{"formula": "V6TcRu", "sg": "I4/mmm", "xc": "r2SCAN", "K_0 [GPa]": 236}
{"formula": "Sc2Ti6N7", "sg": "P4332", "xc": "r2SCAN", "K_0 [GPa]": 231}
{"formula": "Ca4Al6S13", "sg": "I-43m", "xc": "r2SCAN", "K_0 [GPa]": 47}
{"formula": "Ba2PdH4", "sg": "Pnma", "xc": "r2SCAN+rVV10", "K_0 [GPa]": 35}
{"formula": "La3SbN", "sg": "R-3m", "xc": "r2SCAN", "K_0 [GPa]": 64}
{"formula": "Zr11Ge5O32", "sg": "P-4", "xc": "PBEsol", "K_0 [GPa]": 213}
{"formula": "Sr4Sn2MoO10", "sg": "P21/c", "xc": "r2SCAN", "K_0 [GPa]": 150}
{"formula": "Tl2Mg10Cd4InAlSe16", "sg": "Pm", "xc": "r2SCAN", "K_0 [GPa]": 46}
{"formula": "Sr5Ge2Po2", "sg": "Cmce", "xc": "r2SCAN", "K_0 [GPa]": 34}
{"formula": "Sc6Ni14PtSi7", "sg": "R3m", "xc": "r2SCAN", "K_0 [GPa]": 167}
{"formula": "L12-ordered CoNi3", "xc": "r2SCAN", "K_0 [GPa]": 213}
{"formula": "AuGe2", "sg": "Cmcm", "xc": "r2SCAN", "K_0 [GPa]": 71}
{"formula": "FeCo2BeSi2", "sg": "Cmmm", "xc": "r2SCAN", "K_0 [GPa]": 243}
{"formula": "RhPtSb2", "sg": "P-6m2", "xc": "r2SCAN", "K_0 [GPa]": 147}
{"formula": "L11 PtAg", "xc": "PBEsol", "K_0 [GPa]": 200}
{"formula": "MgSi10B2O24", "sg": "Cm", "xc": "r2SCAN", "K_0 [GPa]": 24}